Simulation summary

When an isolated Zr atom adsorbed at the B-type ledge of Al(111) (triangular microfacet geometry) is calculated with DFT (PBEsol) (remark: the same calculation in r2SCAN+rVV10 missed its lab check on metal adatoms; a lower site may have been missed; the adatom is metastable, as it's lower once it enters or rearranges the surface), the adsorption energy of the adatom attached to the step from the lower terrace, free-atom reference (negative = bound) is -5.997 eV. When a wurtzite Al₀.₆₇Sc₀.₃₃N(0001) thin-film capacitor with its top and bottom Pt(111) electrodes shorted together (8 cation planes thick, ordered alloy (minority cations in zigzag chains), epitaxially strained fcc Pt, ideally abrupt interfaces, single polar domain, Ru as the top electrode's first atomic plane, P up, toward the top interface) is calculated with RPBE on r2SCAN+rVV10 geometries (remark: not checked against measurements), the change in the top-interface n-type Schottky barrier height relative to the unmodified interface is -0.35 eV. We ran LAK on r2SCAN geometries on a Zn atom (bonded to 4 O; 2.37 Å from the defect) at interstitial H (charge -1; as H on metal; nearest metals Zn at 1.7 Å, Zn at 2.0 Å, Zn at 2.4 Å, Zn at 2.5 Å and Zn at 2.9 Å) in amorphous Ga-Zn oxide (Ga:Zn = 1:5) (remark: such values missed their lab check; a learned potential made the glass; usually not the lowest form at this charge; the sign means little, as η is near 1) and found that its nuclear quadrupole coupling constant C_Q of ⁶⁷Zn is 23.1 MHz. We ran optB86b-vdW on r2SCAN geometries on cobalt diffusing by the vacancy mechanism in IrO₂ (P4₂/mnm) (replacing iridium, with an iridium-site vacancy as its partner) and found that its transition-state cobalt magnetic moment is 0.05 μB. When a C atom (bonded to 3 H and C; one of 9 alike) of intact adsorbed Ta(NtBu)(NEt2)3 on clean Ru(0001) (coverage 0.63 × 10¹⁴ cm⁻²) is calculated with PBEsol ΔSCF on r2SCAN+rVV10 geometries (remark: not checked against measurements; a charge-transfer final state, so the main line may lie higher), the core-level C 1s binding-energy shift (relative to C bonded to 3 H and C in gaseous Ta(NtBu)(NEt2)3, a mean over 9 such atoms, after adding the adsorbate-free surface's work function) is 0.32 eV. When the reaction B-O-H* + AlMe3 → B-O-AlMe2* + CH4 (next cycle's ligand exchange; following O-H* + BCl3 → O-BCl2* + HCl and then O-BCl2* + H2O → O-BCl(OH)* + HCl and then O-BCl(OH)* + H2O → O-B(OH)2* + HCl; the grafted B is bonded to one O of the surface) on α-cristobalite SiO₂(101) with a single-silanol density of 4.9 nm⁻² (1.63 nm² surface cell) is calculated with rev-vdW-DF2//r2SCAN+rVV10 (remark: r2SCAN+rVV10 missed its lab check on barriers; other bonds change too), the activation barrier for the reverse reaction, starting from the adsorbed products is 2.23 eV. When the insertion reaction InF₃ + SiHCl → In(SiHClF)F₂ in the gas phase is calculated with PW6B95-D3(BJ)//ωB97X-D3(BJ), the enthalpy change of the reaction at 298 K is -328.3 kJ mol⁻¹. When an O atom (bonded to 2 In and 1 Zn; 3.67 Å from the defect) at an O vacancy with one H 4.0 Å away (charge -1; as H on metal; the missing O was bonded to 1 In, 1 Ga and 1 Zn; the metals nearest to the vacant site are Ga at 1.4 Å, In at 1.7 Å, Zn at 2.2 Å, Zn at 3.3 Å and In at 3.5 Å) in amorphous InGaZnO4 is calculated with HSE06 on r2SCAN geometries (remark: such values missed their lab check; a learned potential made the glass; metals trap two of the electrons, and in HSE06 such forms are almost never as stable as charge +1), the oxygen-17 quadrupolar coupling C_Q is 4.82 MHz. When the formation of Mo(CO)₅* and CO* from Mo(CO)₆* on the (110) facet of Mo already carrying 9.1 CO* per nm² (1.75 nm² surface supercell) is calculated with harmonic transition-state theory on r2SCAN+rVV10//rev-vdW-DF2 (remark: the same calculation in rev-vdW-DF2 missed its lab check on clean surfaces' barriers; any barrier to entering the layer is left out; may be too fast, as any rise to the separated fragments isn't counted), the log10 of the reactive uptake coefficient at 300 °C, excluding site blocking by the layer is 0.0. When the mean spectrum of 8 random O atoms in amorphous oxide with a metal composition of In:Ga:Zn = 1:3:6 (quenched sample no. 5, free of defects, convolved with a 1 eV broadening function, energies calibrated on the observed peak of ZnO) is calculated with r2SCAN with half a core hole (remark: not checked against measurements; a learned potential made the glass), the O K-edge peak absorption cross section (single peak) is 0.98 Mb. When the reaction Ni(dmap)2* → Ni(CH3N(CH3)CHCH(CH3)O)(dmap)* + H* on Ni/Si-terminated NiSi(111) precovered with 1.3 dmap per nm² (1.54 nm² cell, dmap: 1-dimethylamino-2-propoxide) is calculated with rev-vdW-DF2 (remark: this method missed its lab check on clean surfaces' barriers; the clean surface was searched harder than the layer; further bonds break past the saddle), the ΔEa,app (covered − clean), with gas-phase reference states is -0.04 eV. We ran r2SCAN+rVV10//rev-vdW-DF2 on RhCl adsorbed on the mixed aluminum/rhodium-terminated (110) face of RhAl already covered with 6.9 Al(CH₃) species per square nanometer (1.01 nm² surface supercell) (remark: the same calculation in rev-vdW-DF2 missed its lab check on clean surfaces; an adsorbed state may be short-lived) and found that its E_form (ref. Rh(s), HCl(g), H₂(g)) is -2.18 eV and its ΔE_ads relative to the clean surface (positive = weaker adsorption) is -1.94 eV. When an F atom (bonded to N; one of 3 alike) of intact adsorbed NF3 on HfO₂(1̄11) (monoclinic, clean surface) (coverage 0.76 × 10¹⁴ cm⁻²) is calculated with r2SCAN ΔSCF on r2SCAN+rVV10 geometries (remark: its lab check passed, but had no case like this; at best metastable, as a reacted form is lower; less sure, as electrons probably drifted into a level that the hole pulls down), the F 1s core ionization energy (relative to the vacuum level of the surface with no adsorbate, calibrated using one experimental peak) is 693.78 eV. We ran r2SCAN+rVV10 on an NbOI2-type monolayer of NbOBr2 (at +2% strain along the halogen-bridged axis with the other axis held, uniform polarization reversal at fixed lattice, s is the path length over all atoms) (remark: not checked against measurements) and found that its relative energy at s = 0.03 Å is 1.6 meV per 8-atom cell, its relative energy at s = 0.08 Å is 9.1 meV per 8-atom cell, its relative energy at s = 0.13 Å is 15.0 meV per 8-atom cell, its relative energy at s = 0.18 Å is 9.9 meV per 8-atom cell and its relative energy at s = 0.23 Å is 5.9 meV per 8-atom cell. When an In atom (neighbours O at 2.09, 2.13, 2.15, 2.19 and 2.22 Å; H at 1.83 Å; nearest metal Zn at 2.85 Å; 1.83 Å from the defect) at interstitial H (charge -1; as H on metal; nearest metals In at 1.8 Å, In at 1.9 Å, Zn at 2.7 Å, Zn at 3.0 Å and In at 3.2 Å) in amorphous oxide with a metal composition of In:Ga:Zn = 2:1:1 is calculated with LAK ΔSCF on r2SCAN geometries (remark: not checked against measurements; a learned potential made the glass; usually not the lowest form at this charge; without the cell's charged background, about 0.2 eV higher per unit of positive charge), the ΔEB(In 3d) with respect to the pristine-film In average is -0.58 eV. We ran LDA on r2SCAN+rVV10 geometries on a shorted metal-ferroelectric-metal structure of Pca2_1 Hf₀.₅Zr₀.₅O₂(001) with Ti-terminated TiN(111) as top and bottom electrodes (8 cation planes thick, ordered alloy, rock-salt TiN strained to fit the film, abrupt single-domain model, polarization counted from cubic fluorite, with W in place of all the outermost cations and 1 O added for each outermost cation at its top interface, polarized away from the top interface) (remark: not checked against measurements; the film became distorted at an interface; the reference film became distorted at an interface) and found that its ΔΦBn (top interface, vs. stoichiometric interface) is 1.15 eV. We ran r2SCAN with a full core hole on an O atom (neighbours Zn at 1.93 Å (which has 4 O), Zn at 1.94 Å (4 O), Zn at 2.01 Å (5 O), Zn at 2.46 Å (4 O)) in amorphous In-Zn oxide (In:Zn = 1:2) (defect-free, quenched sample 7, rearranged to a lower form, 1 eV broadening, energy scale calibrated to ZnO's measured peak) (remark: not checked against measurements; a learned potential made the glass) and found that its O K-edge absorption intensity at the top of peak 1 of 2 (as a cross section) is 1.04 Mb and its oxygen K-edge photoabsorption cross section at peak 2 of 2 is 0.57 Mb. When an O atom (bonded to 2 In and 1 Zn; 2.62 Å from the defect) at interstitial H (charge -1; as H on metal; nearest metals Zn at 1.7 Å, In at 1.9 Å, Zn at 2.2 Å, Zn at 3.3 Å and In at 3.5 Å) in amorphous In-Ga-Zn oxide (In:Ga:Zn = 5:1:6) is calculated with HSE06 on r2SCAN geometries (remark: such values missed their lab check; a learned potential made the glass; usually not the lowest form at this charge), the oxygen-17 quadrupolar coupling C_Q is 4.46 MHz. We ran HSE06 hybrid DFT on the (B_{Be} + B_{Be}) complex in wurtzite BeO (P6₃mc) (ground-state configuration in each charge state) (remark: not checked against measurements) and found that its minimum principal component of the elastic dipole tensor, charge state -1, Fermi level at the valence band maximum (positive for expansion) is -1.0 eV, its middle of the three eigenvalues of the elastic dipole P, charge state q = -1, Fermi level pinned at the VBM, P > 0 for expansion is 10.6 eV and its maximum principal elastic dipole, charge -1, EF − E_VBM = 0 (positive for expansion) is 25.3 eV. When yttrium diffusing by the vacancy mechanism in Mo₂C (Pbcn) (Mo-site substitution plus Mo vacancy, a < c < b cell convention) is calculated with PBEsol on r2SCAN geometries (remark: the same calculation in r2SCAN missed its lab check), the diffusion activation energy at constant vacancy concentration is 2.52 eV. We ran HSE06 hybrid DFT on the (F_{O} + Y_{Ge}) complex in α-quartz GeO₂ (charge -1, spin 1/2, about C1 symmetry, nucleus: F with 1 Y at 2.16 Å and 1 Ge at 2.17 Å, part of the defect, 2.17 Å from the atom with the most spin) (remark: this charge is never the stable one) and found that its net spin within the atom's Voronoi cell is 0.130 electrons, its Ns↑ − Ns↓ in the atom's PAW sphere is 0.006 electrons and its PAW-sphere p spin population of the atom is 0.096 electrons. When an In atom (bonded to 6 O; 3.80 Å from the defect) at an O vacancy holding one H (charge -1; as H on metal; the missing O was bonded to 1 In and 2 Ga; nearest metals In at 1.8 Å, Ga at 1.8 Å, Ga at 2.4 Å, Zn at 2.8 Å and In at 2.9 Å) in amorphous oxide with a metal composition of In:Ga:Zn = 2:3:1 is calculated with HSE06 on r2SCAN geometries (remark: such values missed their lab check, which had only other elements; a learned potential made the glass; metals trap two of the electrons, and in HSE06 such forms are almost never as stable as charge +1), the ¹¹⁵In nuclear quadrupole coupling constant (C_Q) is -269 MHz. We ran r2SCAN meta-GGA on Be-Ti codoped zincblende AlN with 25% and 25% of the cations replaced, respectively (fully relaxed Al₂₄Be₁₂Ti₁₂N₄₈ supercell, one special quasi-random structure) (remark: the same calculation in HSE06 missed its lab check) and found that its calculated band gap (counting any defect levels) is 2.07 eV. When the ligand transfer F* + Ga(CH3)3 → CH3* + GaF(CH3)2, which hands CH3 to a top Zn atom (originally bonded to 4 F and 1 O) on fluorinated wurtzite ZnO(10-10), with 11.9 F per nm² (1.34 nm² cell) is calculated with r2SCAN+rVV10 (remark: this method missed its lab check on barriers; a higher saddle may lie on the way; a lower path may exist; a more strongly bound state lies off this path; the barrier may be largely the molecule's release from another site; the surface is metastable, as it has a lower form), the overall barrier height with desorption, max(Ej − Ei) for state j after state i is 1.52 eV.